| crystal | space group | method | magnetization M [Bohr magnetons per atom] |
|---|---|---|---|
| In27BiP26 | F-43m | r²SCAN+rVV10 | 0.00 |